DFT results

Crystal	Symmetry	Functional	Surface energy γ (RPA) [J/m^2]
Ti5Mo	P-1	RPA on RPBE's orbitals, for r2SCAN's lowest face	2.07
YZrGa	I4/mmm	RPA on RPBE's orbitals, for PBEsol's lowest face	1.06
Ho2CuS	Cmcm	RPA on RPBE's orbitals, for r2SCAN's lowest face	0.91
CaZrP₂	R3̄m, no. 166	RPA on RPBE's orbitals, for r2SCAN's lowest face	0.84
TiNbB₂	Amm2, no. 38	RPA on RPBE's orbitals, for r2SCAN+rVV10's lowest face	2.97
CaF2-type CoSi₂	-	RPA on RPBE's orbitals, for r2SCAN's lowest face	1.74
TaNi₅	Cmmm, no. 65	RPA on RPBE's orbitals, for r2SCAN+rVV10's lowest face	2.47
TiAuAl2	P4/mmm	RPA on RPBE's orbitals, for r2SCAN's lowest face	1.75
LiMgPdAl	F-43m	RPA on RPBE's orbitals, for r2SCAN's lowest face	1.10
wurtzite ZnO	P6₃mc, no. 186	RPA on RPBE's orbitals, for r2SCAN+rVV10's lowest face	1.15
Sr₂(O₂)F₂	C2/m, no. 12	RPA on RPBE's orbitals, for r2SCAN+rVV10's lowest face	0.42
BaZnBe2O4	P-62c	RPA on RPBE's orbitals, for r2SCAN's lowest face	0.85
ZrTiAs	I4/mmm, no. 139	RPA on RPBE's orbitals, for r2SCAN+rVV10's lowest face	1.90
Sr₂Zn₂Al	Immm, no. 71	RPA on RPBE's orbitals, for r2SCAN's lowest face	0.65
RbLuSe2	R-3m	RPA on RPBE's orbitals, for r2SCAN's lowest face	0.42
IrB₃	P6₃/mmc, no. 194	RPA on RPBE's orbitals, for r2SCAN's lowest face	1.88
Sc₃PbC	Pm3̄m, no. 221	RPA on RPBE's orbitals, for r2SCAN+rVV10's lowest face	1.43
GeSiO4	Cmmm	RPA on RPBE's orbitals, for r2SCAN's lowest face	1.47
RbLaO₂	R3̄m, no. 166	RPA on RPBE's orbitals, for r2SCAN's lowest face	0.56
ZrNbC₂	R3̄m, no. 166	RPA on RPBE's orbitals, for r2SCAN+rVV10's lowest face	1.91
TiGaAl₂	I4/mmm, no. 139	RPA on RPBE's orbitals, for r2SCAN's lowest face	1.63
zinc-blende ZnSe	F4̄3m, no. 216	RPA on RPBE's orbitals, for r2SCAN's lowest face	0.50
V₆CoNi	Pm3̄, no. 200	RPA on RPBE's orbitals, for r2SCAN's lowest face	3.09
alpha-MoB₂	-	RPA on RPBE's orbitals, for r2SCAN's lowest face	1.28